formula, symmetry, case, theory, result
MgInAlO4, R3m, uniaxial strain ε = +3% along [0001], r2SCAN, mean lateral strain ε_lat -0.838 %
Lu6AlGaN2, Fm-3m, -, r2SCAN, "near-Fermi-level density of states (DOS, window half-width ≈ 0.2 eV) 0.366 states/eV per atom"
NaK3ZrSe4, P-43m, using the NaAg3ZrSe4 cell parameters, r2SCAN, mean nearest-neighbour distance 2.669 Å; avg. NN distance at the K site (4 neighbors) 2.697 Å
Zn4S2SeTe, P3m1, -, PET-OMat-S+D3(BJ) (machine-learned potential), VRH shear modulus G 25.05 GPa; VRH Young's modulus 66.27 GPa; single-crystal elastic constant C11 97.24 GPa; single-crystal elastic constant C12 46.81 GPa; single-crystal elastic constant C13 38.94 GPa; single-crystal elastic constant C33 117.4 GPa